DFT results

With r2SCAN+rVV10 with HSE06 band edges, we obtain for the trigonal Ti2O(10-10)/β-FeSi2(201) interface (remark: this method failed a lab check: a barrier's change between two metals on one substrate) an electron barrier of 1.09 eV and a hole barrier of 0.53 eV. Calculations on the MgSTe (Te fraction 0.4375)/CdSSe (Se fraction 0.625) interface, coherently strained to (001)-oriented MgS0.5625Te0.4375 with HSE06 + spin-orbit coupling yield an electron barrier from the first layer into the second of -1.491 eV, a hole barrier from the first layer into the second of 0.181 eV, a calculated first layer's gap of 2.898 eV and a calculated second layer's gap of 1.588 eV. Calculations on Mo in place of Co at the interface of CoSi2(001) on Si(001), sevenfold (1.69×10¹⁴ per cm²) with r²SCAN (remark: another sort of site lies lower; the contact is strongly strained; a lone dopant may differ; an idealized interface; this method failed its lab check) yield an energy relative to the main interface site (as an interstitial, in the interior of Si) of 2.21 eV, an energy relative to the main interface site (in place of Co, in the first atomic layer of CoSi2) of 0.00 eV, an energy relative to the main interface site (in place of Co, in the third atomic layer of CoSi2) of 0.33 eV, an energy relative to the main interface site (as an interstitial, in the interface) of -0.07 eV, an energy relative to the main interface site (in place of Co, in the interior of CoSi2) of 0.88 eV and an energy relative to the main interface site (as an interstitial, in the interior of CoSi2) of -0.03 eV. Calculations on monolayer PbI2 on Ti(11-20) with r2SCAN+rVV10 with HSE06 band edges (remark: the sheet didn't stay whole; this method failed a lab check: a barrier's change between two contacts, against spectra) yield a hole barrier of 1.235 eV. With r²SCAN, we obtain for Si→Sb substitution at the MoSi2(110)/Si(111) junction interface (1.95×10¹⁴ per cm²) (remark: an idealized interface; this method failed its lab check) an electron barrier of 0.13 eV and a hole barrier of 0.65 eV. Calculations on C2/m Ta2Te3(20-1) on P21/c Ba3As14(010) with r2SCAN+rVV10 with HSE06 band edges (remark: this method failed a lab check: a barrier's change between two metals on one substrate) yield an electron barrier of 0.51 eV and a hole barrier of 1.25 eV. With r2SCAN+rVV10, we obtain for Co(0001) deposited on baryte-structured BaSO4(001) a spacing of 2.25 Å. Calculations on substitutional In on the Ge site at the GeO2/Ge(001) interface (0.78×10¹⁴ per cm²) with r²SCAN (remark: a nearly equal site gives another shift; an idealized interface; this method failed its lab check) yield a segregation energy (from the interior of Ge) of -0.02 eV. With r2SCAN+rVV10 with HSE06 band edges, we obtain for the hexagonal ScB2(10-11)/cubic RbI(110) interface (remark: this method failed a lab check: a barrier's change between two metals on one substrate) an electron barrier of 1.20 eV and a hole barrier of 3.40 eV. Calculations on a Ba3Cr electrode on HfO2 with r²SCAN (remark: a learned potential made the glass) yield a work function of the parted electrode of 2.428 eV. Calculations on I4/m Ti5Te4(100) on F-43m GaSb(110) with r2SCAN+rVV10 with HSE06 band edges (remark: this method failed a lab check: a barrier's change between two metals on one substrate) yield an electron barrier of 0.54 eV and a hole barrier of 0.07 eV. In the lab, TiN on GaN shows a Schottky barrier for electrons of 0.46 eV (single crystal, (0001) face, 273 K, n-type, sputtered contact film also contains alpha-Ti, current-voltage). Calculations on TiN on GaN(10-10) with r2SCAN with HSE06 band edges (remark: this method failed its lab check) yield an electron barrier of 0.71 eV and a hole barrier of 2.44 eV. Calculations on a crystalline Nb3HfN4 electrode on Al2O3, with 2 interfacial O atoms per nm² with r2SCAN with HSE06 band edges (remark: a learned potential made the glass; doubtful) yield a hole barrier of 4.079 eV. With r2SCAN+rVV10 with HSE06 band edges, we obtain for the ZrSeS/SnS2 vdW heterojunction (remark: this method failed a lab check: barrier for holes) a hole barrier from the lower sheet into the upper of -1.130 eV. Calculations on Rh(111) deposited on TiO2(001) (anatase type) with r2SCAN+rVV10 yield a spacing of 1.96 Å. Calculations on the CsCl-type NdHg(100)/mullite-type Bi2Al4O9(010) interface with r2SCAN+rVV10 with HSE06 band edges (remark: this method failed a lab check: a barrier's change between two metals on one substrate; 4f levels left out) yield an electron barrier of 0.04 eV and a hole barrier of 3.82 eV.